Computed values

Cr2DySi2C (P4/mmm); r2SCAN; ΔHf: -0.46 eV per atom